Calculated properties

a single Y adatom on suspended graphene containing a H-passivated divacancy, one H on each of its 4 edge atoms (TS for passing through the sheet) was studied in r²SCAN+rVV10 (remark: the spin state depends on the k-mesh), where its Hirshfeld magnetic moment of Y equals 0.04 μB and its spin moment of the whole cell (N↑ − N↓) equals 0.99 μB. Within r²SCAN+rVV10, one Y atom on free-standing 1L 1H-MoS<sub>2</sub> with a 21.8°-misoriented 5-7 tilt boundary with S-S bonds (TS for passing through the sheet) (remark: the spin state depends on the k-mesh) is found to have a Hirshfeld magnetic moment of Y of 0.03 μB and a spin moment of the whole cell (N↑ − N↓) of 3 μB.